Computed values

With r²SCAN+U, we obtain for triclinic Sr2CoSe3O9 [#2] a highest spin moment in any atom-centred sphere of 2.60 μB.

With DFT-r2SCAN, we obtain for tetragonal Rh5Ni2Cr [#139] an electronic density of states at the Fermi level N(EF) of 1.01 per eV per atom.

With DFT-r2SCAN, we obtain for cubic Al7Cu16Dy6 [#225] a shortest Cu–Al bond length of 2.50 angstrom and a shortest Dy–Cu bond length of 2.90 angstrom.

Calculations on hexagonal Bi2ZnHf6 [#189] with DFT-r2SCAN yield a shear modulus of elasticity of 60.8 GPa, a Young's modulus of 155 GPa, a ν of 0.28, a calculated density of 13.1 g/cc, an incompressibility K of 114 GPa and an A^U of 0.14.

Calculations on orthorhombic GaAuSr [#44] with DFT-r2SCAN yield a heat of formation of -0.7 eV atom⁻¹.

Calculations on tetragonal SnBaNa2Te4 [#121] with r²SCAN+rVV10 yield a compression modulus of 26 GPa.

Calculations on orthorhombic Ir7Ru3Fe2 [#69] with DFT-r2SCAN yield a total magnetic moment per atom of 0.0 μB per atom.

Calculations on monoclinic Cr3Ca8N8 [#12] with DFT-HSE06 yield a calculated band gap in one spin channel of 2.72 eV.

With r²SCAN+rVV10, we obtain for monoclinic C12H12CoN4O4 [#15] a compression modulus of 17 GPa.

Calculations on tetragonal FeW2V5 [#139] with DFT-r2SCAN yield a ρλ product along the least favorable axis of 19.7 ×10⁻¹⁶ Ω m².

With DFT-r2SCAN, we obtain for tetragonal VRh2Si [#139] a heat of formation of -0.7 eV atom⁻¹.

Calculations on SrBiO(BO3) [C2/m] with DFT-r2SCAN yield a r2SCAN band gap before spin-orbit correction of 3.31 eV.

With DFT-r2SCAN, we obtain for tetragonal ULi3S4 [#139] an energy above the ground-state hull of 12 meV atom⁻¹, a cohesive energy of 4.34 eV atom⁻¹, a calculated density of 4.29 g/cc and a formation energy with SOC of -1.593 eV atom⁻¹.

With DFT-r2SCAN, we obtain for MnRhAu2 [I-4m2] a plasma energy of 3.64 eV, a Fermi velocity vF (rms) of 3.74 ×10⁵ m/s, a ρλ of 14.7 ×10⁻¹⁶ Ω m², a ħω_p,min of 2.99 eV, a largest principal plasma frequency of 3.93 eV and a best-axis ρλ of 13.1 ×10⁻¹⁶ Ω m².

With r²SCAN+rVV10, we obtain for triclinic C38H30Cl2O2P2Ru [#2] an energy above the ground-state hull of 185 meV atom⁻¹, a cohesive energy of 5.21 eV atom⁻¹ and a calculated density of 1.56 g/cc.

Calculations on C12H20N2O2 [C2/c] with r²SCAN+rVV10 yield a shear modulus of elasticity of 5.8 GPa, a Young's modulus of 14.7 GPa, a ν of 0.28, a calculated density of 1.33 g/cc, an incompressibility K of 11.0 GPa and an A^U of 0.50.

With r²SCAN+rVV10, we obtain for La2Pa2Te7 [Imm2] a shortest Pa–Te bond length of 3.06 angstrom and a shortest La–Te bond length of 3.14 angstrom.

With DFT-r2SCAN, we obtain for orthorhombic InAc2LiS5 [#36] an electron occupation of the 5s subshell per indium atom of 0.9, a VBM-referenced center of mass of the occupied In 5s partial DOS of -6.24 eV, an electron occupation of the 5p subshell per indium atom of 1.6, an electron occupation of the 6d subshell per actinium atom of 1.7, an electron occupation of the 5f subshell per actinium atom of 0.5 and a VBM-referenced center of mass of the occupied Ac 5f partial DOS of -2.84 eV.

With DFT-r2SCAN, we obtain for orthorhombic Zn2Cu [#63] a heat of formation of -0.1 eV atom⁻¹. Experimentally, Zn2Cu (phase not stated) has a formation enthalpy of -10.413 kcal/mol.

Calculations on orthorhombic Au2SrSb [#63] with DFT-r2SCAN yield an average Sr Bader charge of 1.43 e, an average Au Bader charge of -0.68 e and an average Sb Bader charge of -0.07 e.

Calculations on orthorhombic ReCe3N6 [#36] with DFT-HSE06 yield a calculated energy band gap of 0.0 eV.

Calculations on La4Pt2Ag5 [P2/m] with DFT-r2SCAN yield a real part of the dielectric constant at a wavelength of 633 nm of -5.4 and an absorptive part ε2 of the complex permittivity for 633 nm light of 12.

Calculations on Sr3Os2O9 [R-3m] with DFT-HSE06 yield a highest Os on-site moment magnitude within atom-centered spheres of 0.76 μB and a highest O on-site moment magnitude within atom-centered spheres of 0.12 μB.

With DFT-HSE06, we obtain for orthorhombic C12H8N2O4S3 [#18] a calculated energy band gap of 3.0 eV.